Relaxed structures from a DFT study of a free-standing (211) film of 5 cation layers cut from antipolar orthorhombic (Pbca) Hf0.5Zr0.5O2; indexed on a 10.0 × 5.2 × 5.1 Å cell, Hf and Zr in alternate planes, at +3% biaxial strain, bare

They can include metastable forms, forms that only their symmetry keeps from distorting, and reference structures, such as a clean host or a free molecule. Many lattices were held, and may come from another functional. Learned potentials proposed many of the starting structures, and made any amorphous part.

A bulk crystal (4 Hf, 16 O and 4 Zr atoms), relaxed in r2SCAN+rVV10 with the lattice of the film's plane held:
24
Lattice="7.5041 0 0 0.255 12.7601 0 -3.6267 2.1925 2.8726" pbc="T T T"
Hf 1.164 4.937 0.077
Hf 3.124 7.953 0.14
Hf 5.064 11.315 0.051
Hf 6.747 1.581 0.18
O 0.965 2.854 0.184
O 4.703 0.698 0.531
O 1.152 7.108 0.64
O 1.179 13.127 0.81
O 5.748 3.386 0.904
O 4.89 6.778 0.876
O 3.96 9.797 0.904
O 2.905 4.551 1.182
O 1.189 10.366 1.687
O 0.162 5.152 1.932
O -0.755 8.203 2.013
O -1.632 11.518 1.963
O 2.951 1.842 2.081
O 3.008 7.836 2.243
O -0.541 14.251 2.34
O 3.123 12.117 2.651
Zr -2.603 13.379 2.705
Zr -0.913 3.645 2.823
Zr 1.021 7.001 2.756
Zr 2.979 10.035 2.798

A film (20 Hf, 80 O and 20 Zr atoms), relaxed in r2SCAN+rVV10:
120
Lattice="7.5041 0 0 0.255 12.7601 0 0 0 27.7" pbc="T T F"
O 1.612 1.865 6.996
O 2.182 9.485 7.177
O 4.264 3.366 7.32
O 3.486 6.494 7.259
O 3.825 12.321 7.345
O 6.247 9.64 7.427
O 7.678 12.112 7.542
O 6.841 5.973 7.559
Zr 3.361 1.635 7.93
Zr 2.061 11.291 7.961
Zr 4.765 5.12 8.063
Hf 5.624 11.477 8.102
Zr 6.9 7.983 8.22
Hf 0.095 1.377 8.251
Hf 3.239 8.196 8.305
O 5.462 0.919 8.435
Hf 1.127 5.218 8.481
O 0.293 3.447 8.733
O 1.383 7.352 8.737
O 4.051 10.221 8.942
O 1.707 0.565 9.127
O 5.156 7.334 9.078
O 2.951 4.893 9.344
O 5.428 4.336 9.84
O 1.52 10.568 9.76
O 3.592 2.101 10.01
O 6.252 11.683 9.988
O 7.141 8.582 10.157
O 0.375 5.587 10.266
O 7.189 1.59 10.366
O 3.184 8.152 10.403
Zr 5.152 0.849 10.722
O 3.647 12.381 10.78
Zr 7.099 3.688 10.886
Zr 1.242 7.412 11.013
Zr 3.303 10.381 10.959
Hf 3.702 3.967 11.083
Hf 1.705 1.026 11.19
Hf 5.187 7.578 11.203
Hf 7.391 10.451 11.164
O 1.672 3.231 11.414
O 5.36 9.663 11.596
O 4.37 5.814 11.749
O 0.969 12.113 11.833
O 5.355 2.814 11.883
O 1.618 9.309 11.968
O 6.896 7.28 12.287
O 5.705 12.754 12.52
O 1.766 6.297 12.559
O 2.877 1.339 12.806
O 7.264 4.389 12.901
O 0.299 1.624 13.044
O 4.128 7.977 13.037
O 3.587 10.778 13.004
O 3.48 4.023 13.272
O 7.294 10.373 13.255
Zr 1.488 3.211 13.689
Zr 3.442 6.165 13.747
Zr 7.433 12.563 13.687
Zr 5.276 9.623 13.784
Hf 4.01 12.696 13.923
Hf 5.523 3.43 13.957
Hf 7.507 6.362 14.01
Hf 1.836 9.77 14.005
O 5.517 5.553 14.407
O 2.003 11.95 14.44
O 4.858 1.595 14.64
O 1.218 7.937 14.587
O 5.691 11.558 14.705
O 1.697 5.176 14.837
O 6.142 8.17 14.87
O 7.175 3.202 15.142
O 3.517 9.547 15.193
O 2.077 2.258 15.417
O 7.404 0.255 15.743
O 0.791 10.206 15.833
O 4.581 3.767 15.896
O 3.596 6.768 15.851
O 3.945 12.645 16.106
O 7.331 6.341 16.272
Zr 3.832 1.991 16.497
Zr 7.29 8.547 16.506
Zr 1.897 11.865 16.527
Zr 5.277 5.623 16.582
Hf 0.293 2.145 16.686
Hf 5.971 11.949 16.737
Hf 1.85 5.846 16.853
O 5.583 9.944 16.876
Hf 3.807 8.718 16.997
O 5.861 1.401 17.304
O 1.055 3.958 17.444
O 1.803 7.952 17.356
O 1.929 1.001 17.551
O 5.369 7.481 17.699
O 2.999 10.601 17.731
O 3.524 5.187 17.856
O 7.727 11.734 17.929
O 6.004 4.667 18.291
O 7.243 8.996 18.602
O 3.918 2.27 18.671
O 5.229 12.057 18.728
O 1.127 6.064 18.943
O 0.198 2.15 18.967
Zr 0.254 4.3 19.286
O 3.543 8.631 19.287
Zr 5.824 1.361 19.428
Hf 2.169 1.624 19.461
Zr 1.355 8.148 19.5
Hf 4.25 4.435 19.58
Zr 3.63 10.859 19.627
Hf 5.584 7.932 19.739
Hf 7.164 10.997 19.701
O 2.229 3.596 20.138
O 1.519 10.219 20.165
O 4.722 6.189 20.327
O 3.044 12.727 20.284
O 5.749 3.202 20.362
O 5.436 9.979 20.369
O 6.78 0.025 20.554
O 7.337 7.651 20.704

A film (20 Hf, 80 O and 20 Zr atoms), relaxed in r2SCAN+rVV10:
120
Lattice="7.5041 0 0 0.255 12.7601 0 0 0 27.8" pbc="T T F"
O 1.712 1.873 7
O 2.196 9.505 7.292
O 4.343 3.401 7.354
O 3.255 6.395 7.443
O 3.902 12.332 7.411
O 6.27 9.681 7.479
O 6.904 6.041 7.621
O 0.252 12.127 7.638
Zr 3.457 1.651 7.965
Zr 4.795 5.139 8.133
Zr 2.138 11.319 8.08
Hf 5.693 11.518 8.175
Hf 0.181 1.436 8.254
Zr 6.916 8.035 8.3
O 5.561 0.954 8.423
Hf 3.245 8.221 8.415
Hf 1.281 5.318 8.475
O 0.427 3.509 8.738
O 1.384 7.44 8.876
O 4.071 10.265 9.041
O 1.812 0.61 9.12
O 5.141 7.356 9.087
O 3.018 4.821 9.423
O 5.518 4.355 9.848
O 1.555 10.698 9.919
O 3.716 2.066 10.075
O 6.27 11.723 10.088
O 7.107 8.654 10.242
O 0.502 5.6 10.301
O 7.29 1.611 10.384
O 3.212 8.211 10.499
Zr 5.266 0.849 10.833
Zr 7.234 3.73 10.873
O 3.674 12.412 10.903
Hf 3.806 3.952 11.115
Zr 1.242 7.458 11.102
Zr 3.347 10.394 11.094
Hf 1.788 0.983 11.163
Hf 5.226 7.618 11.276
Hf 7.412 10.525 11.319
O 1.729 3.117 11.442
O 4.438 5.817 11.744
O 5.378 9.718 11.729
O 5.483 2.824 11.85
O 0.826 12.317 11.997
O 1.608 9.377 12.067
O 6.943 7.234 12.311
O 1.862 6.331 12.587
O 5.353 0.155 12.716
O 2.571 1.304 13.024
O 7.444 4.331 12.984
O 4.218 7.948 13.086
O 3.544 10.845 13.132
O 3.591 3.939 13.255
O 7.267 10.442 13.39
O 7.324 1.885 13.68
Zr 1.616 3.155 13.756
Zr 3.563 6.095 13.77
Zr 5.277 9.621 13.932
Hf 5.667 3.246 13.951
Hf 7.621 6.299 14.021
Zr 7.344 12.617 13.954
Hf 1.819 9.81 14.141
Hf 3.892 12.731 14.149
O 5.55 5.374 14.339
O 1.231 7.932 14.605
O 1.879 11.974 14.635
O 4.528 1.793 14.838
O 1.796 5.092 14.753
O 6.174 8.121 14.92
O 5.616 11.625 14.865
O 3.547 9.471 15.207
O 1.731 2.385 15.615
O 6.443 3.495 15.85
O 3.776 6.633 15.88
O 0.815 10.13 15.949
O 7.249 0.26 16.029
O 7.496 6.18 16.192
O 3.77 12.636 16.243
O 3.703 4.16 16.529
Zr 5.49 5.424 16.504
Zr 7.413 8.403 16.558
Zr 3.545 2.079 16.785
Hf 2.019 5.476 16.843
Zr 1.791 11.852 16.785
Hf 3.957 8.539 16.949
Hf 7.51 2.169 17.023
O 5.6 9.839 16.952
Hf 5.798 11.923 16.97
O 1.894 7.635 17.296
O 5.509 1.326 17.542
O 5.6 7.311 17.59
O 1.834 1.051 17.727
O 0.874 4.013 17.745
O 2.901 10.351 17.719
O 7.559 11.54 18.06
O 5.729 4.656 18.364
O 7.559 8.729 18.68
O 3.576 2.624 18.798
O 2.766 5.722 18.791
O 4.849 12.017 18.81
O 7.433 2.03 19.088
O 3.836 8.456 19.106
Zr 1.727 7.676 19.359
Hf 5.822 7.756 19.604
Zr 3.58 10.614 19.605
Zr 7.52 4.126 19.698
Hf 4.257 4.524 19.69
Zr 5.466 1.129 19.788
Hf 2.115 1.486 19.781
O 0.18 6.383 19.872
Hf 7.636 10.806 19.896
O 2.086 12.01 19.863
O 5.827 9.693 20.333
O 1.775 9.492 20.405
O 5.74 3.325 20.536
O 4.908 6.219 20.51
O 1.639 3.343 20.556
O 6.871 12.499 20.634
O 3.75 1.028 20.8

A film (20 Hf, 80 O and 20 Zr atoms), relaxed in r2SCAN+rVV10:
120
Lattice="7.5041 0 0 0.255 12.7601 0 0 0 27.8" pbc="T T F"
O 5.215 8.455 6.985
O 2.36 9.75 7.21
O 4.086 3.339 7.298
O 3.246 6.239 7.298
O 7.333 6.176 7.313
O 7.161 0.098 7.445
O 3.576 12.583 7.528
O 7.126 10.337 7.871
Zr 1.567 11.429 7.9
O 1.243 3.245 7.967
Zr 6.85 8.088 7.99
Zr 4.755 5.042 8.114
Hf 3.538 8.37 8.088
Zr 3.215 1.778 8.221
Hf 1.482 5.414 8.162
Hf 5.649 11.757 8.236
Hf 7.274 1.892 8.504
O 5.202 1.131 8.767
O 1.607 7.501 8.753
O 5.377 6.98 9.047
O 4.415 10.244 8.979
O 1.45 0.852 9.123
O 6.198 3.79 9.066
O 3.241 4.889 9.454
O 1.643 10.737 9.747
O 0.607 5.539 10.064
O 7.168 8.535 10.095
O 6.337 11.911 10.11
O 3.391 2.275 10.258
O 3.504 8.22 10.297
O 7.144 1.911 10.552
Zr 1.494 7.402 10.806
Zr 3.474 10.417 10.83
O 3.633 12.484 10.763
Zr 5.027 1.033 10.923
Zr 6.986 4.092 10.99
Hf 5.47 7.503 11.044
Hf 7.475 10.465 11.058
Hf 1.611 1.161 11.249
Hf 3.519 4.156 11.321
O 5.251 5.423 11.288
O 1.538 3.375 11.647
O 5.513 9.669 11.592
O 1.759 9.326 11.811
O 0.948 12.189 11.842
O 5.221 2.949 11.986
O 2.531 6.022 11.978
O 7.217 7.157 12.221
O 5.438 0.029 12.625
O 2.894 1.334 12.838
O 4.451 7.776 12.955
O 3.654 10.729 12.968
O 7.191 4.486 13.107
O 0.315 1.619 13.178
O 7.41 10.344 13.197
O 3.461 4.181 13.49
Zr 5.38 9.593 13.683
Zr 7.463 12.524 13.682
Zr 1.378 3.281 13.812
Zr 3.332 6.334 13.867
Hf 1.927 9.723 13.865
Hf 4.016 12.679 13.935
Hf 5.433 3.495 14.062
Hf 7.39 6.421 14.089
O 1.633 7.696 14.117
O 2.03 11.88 14.441
O 5.427 5.634 14.565
O 4.782 1.62 14.714
O 5.727 11.488 14.725
O 6.413 8.221 14.807
O 1.537 5.25 14.879
O 3.603 9.389 15.118
O 7.104 3.174 15.238
O 2.033 2.294 15.521
O 7.406 0.198 15.779
O 0.927 10.006 15.781
O 4.56 3.755 16.041
O 3.493 6.755 16.001
O 3.919 12.599 16.124
O 7.284 6.457 16.396
Zr 3.784 1.96 16.544
Zr 1.863 11.794 16.51
Hf 0.263 2.103 16.744
Zr 5.19 5.622 16.709
Zr 7.22 8.608 16.663
Hf 5.926 11.941 16.745
O 5.546 9.914 16.906
Hf 1.758 5.843 16.969
Hf 3.719 8.72 17.005
O 5.831 1.337 17.353
O 0.958 3.96 17.509
O 1.727 7.963 17.457
O 1.888 0.918 17.61
O 5.241 7.5 17.788
O 2.975 10.564 17.76
O 7.679 11.566 17.889
O 3.446 5.159 17.961
O 5.947 4.713 18.412
O 3.874 2.232 18.733
O 7.136 8.944 18.735
O 5.209 12.008 18.772
O 0.153 2.123 19
O 1.07 6.039 19.044
Zr 0.19 4.258 19.372
O 3.445 8.608 19.449
Zr 5.776 1.333 19.469
Hf 2.123 1.572 19.511
Zr 1.278 8.114 19.626
Hf 4.185 4.408 19.672
Zr 3.557 10.816 19.686
Hf 7.075 10.969 19.716
Hf 5.479 7.906 19.846
O 2.172 3.544 20.204
O 1.441 10.211 20.201
O 3.015 12.692 20.35
O 5.722 3.174 20.413
O 4.623 6.159 20.44
O 5.362 9.967 20.446
O 6.785 0.009 20.553
O 7.249 7.617 20.815

A film (20 Hf, 80 O and 20 Zr atoms), relaxed in r2SCAN+rVV10:
120
Lattice="7.5041 0 0 0.255 12.7601 0 0 0 27.7" pbc="T T F"
O 5.265 8.528 6.996
O 4.214 3.368 7.206
O 2.392 9.774 7.238
O 7.342 6.194 7.32
O 3.305 6.286 7.27
O 7.196 0.106 7.394
O 3.75 12.616 7.456
O 1.308 3.29 7.887
O 7.183 10.364 7.856
Zr 1.553 11.432 7.911
Zr 4.846 5.084 8.04
Zr 6.895 8.123 8.005
Zr 3.349 1.804 8.128
Hf 1.539 5.443 8.124
Hf 3.589 8.403 8.099
Hf 5.668 11.785 8.191
Hf 7.347 1.924 8.409
O 5.294 1.157 8.707
O 1.642 7.527 8.748
O 1.554 0.86 8.96
O 6.279 3.802 9.004
O 5.394 7.027 9.036
O 4.428 10.301 8.997
O 3.317 4.857 9.355
O 1.643 10.869 9.807
O 0.691 5.539 10.024
O 7.187 8.603 10.093
O 6.335 11.933 10.101
O 3.488 2.237 10.202
O 3.524 8.273 10.301
O 7.245 1.879 10.456
Zr 1.535 7.419 10.809
O 3.639 12.532 10.811
Zr 5.148 1.011 10.87
Zr 7.071 4.086 10.924
Zr 3.497 10.424 10.867
Hf 5.521 7.524 11.044
Hf 1.711 1.117 11.076
Hf 7.481 10.528 11.129
Hf 3.607 4.151 11.226
O 5.329 5.416 11.218
O 1.58 3.274 11.529
O 5.518 9.711 11.626
O 5.316 2.935 11.825
O 1.745 9.38 11.814
O 2.622 5.989 11.886
O 0.809 12.394 11.916
O 7.283 7.121 12.137
O 5.32 0.185 12.708
O 4.515 7.758 12.91
O 2.511 1.354 12.98
O 3.612 10.794 12.991
O 7.334 4.417 13.083
O 7.382 10.415 13.232
O 3.573 4.074 13.36
O 7.248 1.93 13.672
Zr 1.511 3.203 13.726
Zr 5.377 9.596 13.734
Zr 3.448 6.248 13.798
Zr 7.359 12.618 13.817
Hf 5.568 3.326 13.928
Hf 1.913 9.729 13.905
Hf 7.505 6.368 14.013
O 1.706 7.654 14.028
Hf 3.885 12.729 14.021
O 5.457 5.485 14.368
O 1.901 11.902 14.51
O 1.668 5.161 14.676
O 6.472 8.151 14.736
O 4.468 1.809 14.786
O 5.65 11.561 14.759
O 3.641 9.342 15.031
O 1.677 2.409 15.59
O 6.357 3.529 15.844
O 0.939 9.93 15.775
O 7.261 0.216 15.933
O 3.686 6.648 15.929
O 3.763 12.601 16.121
O 7.457 6.29 16.205
O 3.627 4.172 16.495
Zr 5.406 5.428 16.504
Zr 7.319 8.463 16.631
Zr 1.782 11.8 16.621
Zr 3.497 2.066 16.691
Hf 1.946 5.494 16.81
Hf 5.781 11.921 16.848
Hf 7.474 2.155 16.935
Hf 3.865 8.567 16.892
O 5.587 9.802 16.865
O 1.811 7.678 17.288
O 5.498 1.284 17.444
O 1.816 0.99 17.639
O 5.508 7.338 17.559
O 2.893 10.349 17.633
O 0.803 4.02 17.684
O 7.557 11.416 17.911
O 5.662 4.675 18.358
O 3.565 2.58 18.718
O 2.7 5.716 18.75
O 7.463 8.71 18.731
O 4.826 11.986 18.695
O 7.406 2.014 19
O 3.761 8.454 19.074
Zr 1.667 7.651 19.352
Zr 3.566 10.613 19.548
Zr 7.482 4.108 19.636
Hf 5.703 7.753 19.59
Zr 5.419 1.12 19.685
Hf 2.079 1.446 19.683
Hf 4.18 4.491 19.667
O 7.628 6.342 19.846
Hf 7.61 10.795 19.799
O 2.03 11.985 19.801
O 5.701 9.713 20.277
O 1.73 9.485 20.353
O 1.64 3.33 20.456
O 5.693 3.291 20.474
O 4.801 6.203 20.491
O 6.835 12.489 20.506
O 3.71 0.967 20.704

A film (20 Hf, 80 O and 20 Zr atoms), relaxed in r2SCAN+rVV10:
120
Lattice="7.5041 0 0 0.255 12.7601 0 0 0 28.2" pbc="T T F"
O 6.448 3.16 6.997
O 5.91 8.449 7.025
O 4.035 6.122 7.231
O 0.362 5.903 7.405
O 0.99 9.842 7.493
O 6.887 0.131 7.671
Zr 5.778 4.84 7.706
O 3.851 3.705 7.845
O 3.449 12.703 7.833
Zr 7.615 7.994 7.925
Hf 2.302 5.165 8.002
O 1.398 3.212 8.214
Hf 4.368 7.944 8.201
Zr 1.249 11.635 8.289
Zr 3.043 1.938 8.543
O 2.215 7.389 8.545
Hf 7.092 2.093 8.573
Hf 5.336 12.003 8.585
O 4.498 10.06 8.769
O 5.902 6.842 8.954
O 5.108 1.325 9.122
O 1.297 0.925 9.402
O 6.326 3.976 9.41
O 7.068 11.208 9.519
O 2.643 5.255 9.949
O 0.216 8.407 10.047
O 2.083 10.806 9.963
O 4.033 7.997 10.354
O 4.647 12.055 10.488
O 3.208 2.425 10.552
Zr 1.93 7.193 10.666
Zr 3.846 10.136 10.801
O 6.955 2.021 10.859
O 0.185 6.016 10.971
Hf 6.011 7.321 10.994
Hf 0.398 10.32 11.144
Zr 4.911 1.216 11.289
Zr 6.836 4.17 11.4
O 5.128 5.485 11.423
Hf 1.396 1.338 11.499
O 5.855 9.521 11.511
Hf 3.386 4.338 11.661
O 2.081 9.084 11.801
O 0.868 12.22 11.878
O 1.378 3.502 12.019
O 5.079 3.109 12.33
O 2.626 6.189 12.335
O 3.137 0.786 12.486
O 5.615 0.136 12.856
O 6.467 7.519 12.949
O 3.945 10.636 13.004
O 0.205 10.205 13.318
O 0.586 1.518 13.453
O 6.979 4.624 13.516
Zr 5.661 9.419 13.659
O 3.234 4.205 13.797
O 3.887 8.244 13.873
Hf 2.233 9.56 13.916
Zr 7.601 12.363 13.859
Hf 4.161 12.508 14.098
Zr 1.171 3.402 14.198
Zr 3.064 6.404 14.333
O 1.364 7.713 14.371
Hf 5.21 3.564 14.452
O 2.106 11.72 14.488
Hf 7.146 6.52 14.581
O 4.469 1.658 14.809
O 5.818 11.334 14.834
O 5.115 5.711 14.944
O 1.371 5.32 15.277
O 6.246 8.322 15.27
O 6.94 3.013 15.44
O 1.931 2.381 15.802
O 2.684 9.72 15.912
O 7.501 0.113 15.963
O 3.958 12.446 16.266
O 4.453 3.694 16.396
O 3.214 6.861 16.472
O 7.644 10.383 16.645
O 7.014 6.411 16.734
Zr 1.872 11.591 16.659
Zr 3.699 1.785 16.773
Hf 0.197 1.961 16.979
Hf 5.977 11.747 17.028
Zr 4.915 5.622 17.099
Zr 6.833 8.59 17.177
O 5.125 9.885 17.287
O 5.714 1.207 17.442
Hf 1.491 5.834 17.429
Hf 3.385 8.746 17.561
O 1.913 0.839 17.772
O 0.69 3.921 17.776
O 1.338 7.977 17.891
O 5.067 7.498 18.21
O 3.224 5.103 18.305
O 2.645 10.618 18.283
O 7.368 12.004 18.612
O 5.751 4.75 18.734
O 3.845 2.146 18.995
O 4.937 11.965 19.109
O 0.08 1.968 19.206
O 6.84 9.055 19.22
O 0.818 5.97 19.434
Zr 5.703 1.121 19.646
Hf 2.056 1.512 19.712
Zr 7.481 4.106 19.677
O 3.189 8.568 19.751
Hf 4.073 4.316 19.979
Zr 0.988 8.128 20.043
Zr 3.34 10.866 20.135
Hf 6.839 10.987 20.25
Hf 5.216 7.879 20.276
O 2.05 3.443 20.435
O 5.717 3.118 20.603
O 1.191 10.156 20.707
O 4.392 6.087 20.786
O 2.748 12.698 20.752
O 5.064 9.938 20.917
O 6.563 12.745 21.13
O 6.985 7.564 21.203
